Formula & Space group & Method & Result \\
\hline
Sc2MnC3 & Pbam, #55 & r2SCAN & 3d orbital population per Sc atom (occupied states) 1.8; centroid of the occupied Sc 3d PDOS (E$_{F}$ = 0) -3.20 eV; 3d orbital population per Mn atom (occupied states) 5.6; centroid of the occupied Mn 3d PDOS (E$_{F}$ = 0) -2.75 eV; 2p orbital population per C atom (occupied states) 3.4; centroid of the occupied C 2p PDOS (E$_{F}$ = 0) -4.09 eV \\
Ca3AuZn2 & P4/mmm & r2SCAN & average partial charge on calcium by Bader partitioning 1.32 e; average partial charge on gold by Bader partitioning -1.52 e; average partial charge on zinc by Bader partitioning -1.22 e \\
La$_{2}$Zn$_{2}$Ga & Cmmm & r2SCAN & 4s orbital population per Ga atom (occupied states) 1.3; centroid of the occupied Ga 4s PDOS (E$_{F}$ = 0) -5.87 eV; 4p orbital population per Ga atom (occupied states) 2.4; centroid of the occupied Ga 4p PDOS (E$_{F}$ = 0) -1.41 eV \\
LaAgAu & P$\bar{6}$m2 & r2SCAN & imaginary part of the interband dielectric function at 3 eV 4.1; imaginary part of the interband dielectric function at 5 eV 6.0 \\
Hf$_{5}$Nb & P$\bar{6}$2m & r2SCAN & 5d orbital population per Hf atom (occupied states) 3.0; centroid of the occupied Hf 5d PDOS (E$_{F}$ = 0) -1.91 eV; 4d orbital population per Nb atom (occupied states) 4.3; centroid of the occupied Nb 4d PDOS (E$_{F}$ = 0) -1.84 eV \\
ordered Rb$_{0.75}$K$_{0.25}$TlCl$_{2}$ & R$\bar{3}$m & r2SCAN+rVV10 & energy separation ΔE to the next valence band 0.00 eV \\
CaAu2 & P63/mmc & r2SCAN & ε$_{1}$ at 633 nm -4.2; imaginary part of the dielectric function at 633 nm 15 \\
Rb5AsSe4Cl2 & Amm2 & r2SCAN+rVV10 & first-neighbor distance r(As–Se) 2.31 Å; first-neighbor distance r(Rb–Cl) 3.27 Å \\
Ti$_{3}$V$_{2}$O$_{9}$ & C2/c & r2SCAN+U shifted to the HSE06 gap & refractive index at 589 nm for light polarized along c 2.57; b-axis refractive index at 589 nm 2.61; refractive index along a* (λ = 589 nm) 2.63 \\
BaMgPt$_{2}$Ga & I$\bar{4}$m2 & r2SCAN & heat of formation -0.9 eV per atom \\
LaIr$_{2}$SnSb & P4/nmm & r2SCAN & ε$_{1}$ at 633 nm 1.4; imaginary part of the dielectric function at 633 nm 15 \\
CdSn2Br6 & R-3m & r2SCAN+rVV10 shifted to the HSE06 gap & long-wavelength limit of the optical refractive index n$_{∞}$ 2.25; electronic part of the relative permittivity (ε$_{el}$) 5.05; real part of the complex refractive index at 589 nm 2.38; long-wavelength birefringence 0.030; optical birefringence at 589 nm 0.030; Abbe's number 12 \\